Task: estimate the DFT-HSE06 result for Mg$_{2}$Se$_{4}$Si (I$\bar{4}$2m).
Answer: calculated smallest direct gap 3.96 eV and bandgap calculated with spin–orbit coupling (SOC) 3.74 eV

Q: What does r²SCAN+rVV10 give for Cl$_{6}$Te$_{4}$U (C2/m)?
A: The NN U–Cl separation is 2.57 Å and the closest Te–Te contact distance is 2.70 Å.

Task: estimate the r²SCAN+rVV10 result for AgNTe2 (Cmmm).
Answer: average Bader volume per Ag atom 19.6 Å^3, average Bader volume per N atom 18.9 Å^3 and average Bader volume per Te atom 36.8 Å^3

Task: estimate the DFT-r2SCAN result for F$_{6}$SnYb (R$\bar{3}$).
Answer: free-carrier plasma frequency 0.78 eV, rms electron group velocity at E$_{F}$ 0.87 ×10⁵ m/s, ρλ 112 ×10⁻¹⁶ Ω m², plasma frequency along the direction where it is lowest 0.69 eV, largest principal value of ω$_{p}$ 0.82 eV and best-axis ρλ 108 ×10⁻¹⁶ Ω m²

Q: What does DFT-r2SCAN give for SrLaZnRuO6 (Pc)?
A: The average partial charge on strontium by Bader partitioning is 1.63 e, the average partial charge on lanthanum by Bader partitioning is 2.17 e, the average partial charge on zinc by Bader partitioning is 1.40 e, the average partial charge on ruthenium by Bader partitioning is 2.08 e and the average partial charge on oxygen by Bader partitioning is -1.21 e.

Task: estimate the DFT-r2SCAN result for Sc2Rh2Zn (Immm).
Answer: NN Rh–Zn separation 2.52 Å and NN Sc–Rh separation 2.69 Å

Task: estimate the DFT-HSE06 result for Cs$_{3}$F$_{8}$Hg$_{2}$Na (P$\bar{3}$m1).
Answer: calculated energy band gap 4.71 eV

Q: What does DFT-r2SCAN give for Mo$_{3}$Si$_{4}$Ti$_{2}$ (P2$_{1}$/c)?
A: The Ti 3d electron count per atom (filled states) is 2.9, the barycentre of the filled part of the Ti 3d band referenced to the Fermi energy is -2.32 eV, the Mo 4d electron count per atom (filled states) is 5.6, the barycentre of the filled part of the Mo 4d band referenced to the Fermi energy is -3.12 eV, the Si 3p electron count per atom (filled states) is 2.8 and the barycentre of the filled part of the Si 3p band referenced to the Fermi energy is -4.23 eV.

Task: estimate the r²SCAN+U shifted to the HSE06 gap result for CoF$_{4}$Mg (I4$_{1}$md).
Answer: optical absorption edge at 1 μm⁻¹ (direct transitions only) 6.43 eV, calculated E$_{onset}$ − E$_{g}$ 1.24 eV, optical absorption edge at 10 μm⁻¹ (direct transitions only) 8.00 eV, α$_{dir}$(589 nm) 0.00 per μm and photovoltaic efficiency limit of a 0.5 μm film from direct optical transitions 0.0 %

Task: estimate the DFT-r2SCAN result for Bi$_{2}$MgPd$_{9}$ (P4/mmm) (remark: metallic, and in good metals electrons carry most of the heat).
Answer: Pugh ratio (K/G) 2.87, longitudinal sound velocity 4.24 km/s, transverse elastic wave velocity v$_{t}$ 2.07 km/s, average elastic wave velocity v$_{m}$ 2.32 km/s, T$_{D}$ 271 K and minimum lattice thermal conductivity 0.72 W m-1 K-1

Task: estimate the r²SCAN+rVV10 result for C5H7ClNO4PZn (P21/c).
Answer: C 2p electron count per atom (filled states) 2.8, mean energy of the filled carbon 2p states measured from the valence band edge -4.62 eV, P 3p electron count per atom (filled states) 1.1, mean energy of the filled phosphorus 3p states measured from the valence band edge -5.09 eV, O 2p electron count per atom (filled states) 5.1 and mean energy of the filled oxygen 2p states measured from the valence band edge -2.87 eV

Task: estimate the DFT-r2SCAN result for AlO$_{6}$ScY$_{2}$ (P2$_{1}$/c).
Answer: single-crystal elastic constant C44 132 GPa, single-crystal elastic constant C55 107 GPa, single-crystal elastic constant C66 99.0 GPa, single-crystal elastic constant C15 3.2 GPa, single-crystal elastic constant C25 15.5 GPa and single-crystal elastic constant C35 -21.6 GPa